Calculated properties

crystal  case  method  lowest Hirshfeld spin population on one diethylamido ligand  highest Hirshfeld spin population on one diethylamido ligand
gaseous PH(NEt2)2⁺  doublet, cation of: bis(diethylamino)phosphine  ωB97X-D3(BJ)  0.07  0.45